First-principles data

formula & symmetry & theory & result \\
\hline
rock-salt MnO & - & DFT (r2SCAN) & calculated E$_g$ (direct) 2.33 eV \\
NpRu2Si2 & I4/mmm & DFT (r2SCAN) & attenuation length at a wavelength of 30.4 nm from time-dependent DFT 21.8 nm; attenuation length at a wavelength of 58.4 nm from time-dependent DFT 11.1 nm; TD-DFT reflectivity R at λ = 30.4 nm 0.96 %; TD-DFT reflectivity R at λ = 58.4 nm 10.2 % \\